Task: estimate the r2SCAN result for the recoil ejection of HfF3 from the surface of clean amorphous HfO2 after addition of HF at 15.1 nm⁻² (kick along the outward normal to the group HfF3 as a whole, which has 3 Hf-F bonds to the surface and whose Hf lies 1.54 Å below the highest atom, 1.19 nm² cell at 0 K) (remark: not checked against measurements; a learned potential made the glass).
Answer: unrelaxed removal energy of neutral HfF3 (all atoms fixed) 11.00 eV